At the LAK on r2SCAN geometries level, an O atom (bonded to 2 Ga; 3.29 Å from the defect) at interstitial H (charge +1; as a hydroxyl; nearest metals Ga at 2.5 Å, Ga at 2.5 Å, In at 2.6 Å, Ga at 2.7 Å and In at 3.1 Å) in non-crystalline In–Ga–Zn oxide with [In]:[Ga]:[Zn] = 2:2:1 (remark: such values missed their lab check; a learned potential made the glass) shows a C_Q (e²qQ/h) of ¹⁷O of -5.41 MHz. At the DFT-PBEsol level, the band of the Si-H stretch of SiH bonded to three Si (2 modes per cell) at the reacting site before the step BH3(g) + H* → BH2* + H2(g) (at a surface Si atom) on Si(001)-(2×1):H surface (2.4 nm² surface cell) (remark: not checked against measurements; rough, from few k-points) shows an in-plane infrared intensity I_x + I_y per cell of 37 km/mol. At the DFT-r2SCAN level, Bi on C's site in C [Fd-3m] shows a Bader charge of the Bi atom in charge state +1 of 1.69 e, a Bader charge of the Bi atom in charge state 0 of 1.53 e and a Bader charge of the Bi atom in charge state -1 of 1.40 e. According to LAK on r2SCAN geometries, an O vacancy (charge +1; the missing O was bonded to 2 Ga and 1 Zn; nearest metals Ga at 1.6 Å, Ga at 1.7 Å, Zn at 2.2 Å, Ga at 2.9 Å and Ga at 3.2 Å) in amorphous gallium zinc oxide with an atomic Ga:Zn ratio of 5:1 (remark: not checked against measurements; a learned potential made the glass; this form is never the stable one in HSE06) has an In, Ga and H hyperfine-induced ESR width (SD of the full spectrum about its centre) of 60.5 mT, a standard deviation σ of the entire In, Ga and H hyperfine pattern in ESR after removing the nucleus with the largest contribution of 34.2 mT and a spin-density participation ratio normalised to a cell of about 170 atoms of 0.047. According to HSE06 (partly with r2SCAN force constants) + T-matrix and Boltzmann transport, B at the Zn position in zinc-blende ZnSe (charge +1, defect conc. 1E20 cm-3, w/o free-carrier scattering) (remark: the same calculation in r2SCAN missed its lab check on dopants that give free carriers) has a κ_L (300 K, defect mass perturbation only) of 15.7 W/m-K. At the DFT-r2SCAN level, polar orthorhombic (space group No. 29) HfO2 co-substituted with Al (3.12% of cation sites) and Sc (3.12% of cation sites) plus compensating O-site vacancies (1.56% of O sites) (zero stress, one Hf30AlScO63 SQS supercell, coherent switching, oxygen moving across the cation planes, Pbcm pathway) (remark: the same calculation in r2SCAN+rVV10 missed its lab check; real films switch at far lower fields) shows an intrinsic coercive field for forward switching, from the steepest slope of the energy path of 20.6 MV/cm and an intrinsic E_c from the steepest slope of the path (backward) of 15.6 MV/cm. According to B2GP-PLYP-D3(BJ)//ωB97X-D3(BJ), the gas-phase ion-pair formation e⁻ + B(NMe3) → B⁻ + NMe3⁺ + e⁻ (remark: not checked against measurements) has a thermodynamic energy threshold E_thr at 0 K of 8.39 eV. According to r2SCAN on HSE06 geometries, Ti at the Si position in sinoite (disilicon dinitride oxide) (charge -2, spin 1, about C1 symmetry, nucleus: Ti with 1 O at 1.91 Å and 3 N at 2.05 to 2.08 Å, part of the defect and with the most spin) (remark: not checked against measurements; this charge is never the stable one; the ground state is unsure) has a C_Q(⁴⁷Ti) of -13.2 MHz. At the DFT-PBEsol level, the step along [1-10] on the (110) surface of RuAl [Pm-3m] (unreconstructed, one layer high, from the vicinal (3 3 -1) surface with terraces 8.9 Å wide, lowest-energy edge termination in PBEsol at midway chemical potentials, whose least coordinated atom is Al with 7 neighbours, with 0.5 more Al atoms per period than the crystal and its terraces would have, for the Ru atom with 11 neighbours within 3.09 Å) shows a displacement u_⊥ from the bulk lattice site (normal to the vicinal plane, positive outwards) of 0.05 Å, a mean bond-length relaxation (d − d_bulk)/d_bulk of 0.3 % and a centroid of the occupied d-projected DOS with respect to E_F of -1.94 eV. At the r2SCAN+rVV10 level, the band of the bend of SiH bonded to Ge and two Si (2 modes per cell) at the reacting site after the step GeH4(g) → GeH3* + H* (at the two atoms of one dimer (bare Si and bare Si)) on clean Si0.75Ge0.25(001)-2×1 (2.4 nm² surface cell) (remark: the product may have lower forms) shows a lower end of the band's harmonic frequency range of 608 1/cm and a ν̃_harm of the band's highest-wavenumber component of 620 1/cm. At the HSE06 on r2SCAN geometries level, an In atom (neighbours O at 2.08, 2.11, 2.12 and 2.18 Å; H at 2.04 Å; nearest metal Zn at 2.97 Å; 2.04 Å from the defect) at interstitial H (charge 0; as H on metal; nearest metals Zn at 1.7 Å, In at 2.0 Å, Zn at 3.1 Å, In at 3.2 Å and Ga at 3.3 Å) in non-crystalline In–Ga–Zn oxide with [In]:[Ga]:[Zn] = 2:1:2 (remark: a learned potential made the glass; the structure isn't a minimum in HSE06; this form is never the stable one in HSE06) shows a s-orbital spin population in the atom's PAW sphere of -0.008 electrons, an atomic p spin population (PAW sphere) of 0.006 electrons and a l = 2 spin population in the atom's PAW augmentation sphere of 0.017 electrons. At the DFT-r2SCAN level, Rh substituted at the Ni position in non-crystalline Ni55W45 (averaged over sites) (remark: not checked against measurements; a learned potential made the glass; sites were chosen for an easy hop of the host's atom) shows a binding energy of the solute–V_Ni pair at neighbouring sites (positive = bound) of 0.07 eV. At the r2SCAN+rVV10 level, an O atom (bonded to C, and to Ru of the surface) of intact adsorbed EtCOOH on bare Ru(0001) (coverage 0.99 per nm²) shows an O–C bond length of 1.24 Å, a bond length between adsorbate O and surface Ru of 2.14 Å and a height above the topmost non-hydrogen atom of the adsorbate-free surface of 2.1 Å. According to r2SCAN+rVV10 on rev-vdW-DF2 geometries, an ordered monolayer of the thiol C10H5F17S (R-SH → RS* + H*, R = 1H,1H,2H,2H-perfluorodecyl, H* on a surface anion) on bare wurtzite ZnO(10-10) (packing density 2.39 molecules/nm², 2 per supercell) (remark: this kind of calculation missed its lab check; such changes were mostly too negative) has a ΔΦ (vacuum level shift, no band bending) of -0.21 eV. According to r2SCAN+rVV10, one Kr atom in normal-density amorphous SiO2 generated by bond switching (lowest-energy interstitial site of one cell, centre 3.2 Å from the nearest pristine host atom, shortest contact with the host Kr···O 3.24 Å, static configuration) (remark: the glass is a bond-switching model) has a harmonic wavenumber ν̃ of the highest-frequency guest mode in a rigid glass matrix of 70 1/cm, a 2nd highest harmonic vibrational wavenumber of the guest in the rigid glass of 40 1/cm and a 3rd highest harmonic vibrational wavenumber of the guest in the rigid glass of 20 1/cm. According to HSE06 ΔSCF on r2SCAN+rVV10 geometries, a C atom (in C6H16HfN2; bonded to 2 H, N and C; C-N 1.45 Å, C-C 1.52 Å) of the adsorbed product of the step O-H* + O-Hf(NEtMe)3* → (O)2Hf(NEtMe)2* + HNEtMe (earlier: Hf(NEtMe)4 binds at O-H and loses NEtMe as HNEtMe) on HfO2(-111) (monoclinic, hydroxylated, 2.3 terminal OH nm⁻² + 2.3 bridging OH nm⁻²) (at a coverage of 0.76/nm²) (remark: its lab check passed, but had no case like this; the product may have lower forms) has a BE(C 1s) relative to E_vac of the surface prior to adsorption (single-line experimental calibration) of 290.76 eV.